First-principles data

zincblende boron nitride, nearest-neighbor V_B–Hᵢ pair, charge 0, spin 1, about C3v symmetry, nucleus: B with 4 N at 1.56 Å, 2.89 Å from the atom with the most spin, mean of 3 alike
functional: r²SCAN on HSE06 geometries
remark: in a test radical the isotropic part was over 25% off the all-electron value
isotropic ¹¹B hyperfine coupling constant: -1.56 MHz
¹¹B anisotropic hyperfine constant b (A∥ = a + 2b): 0.36 MHz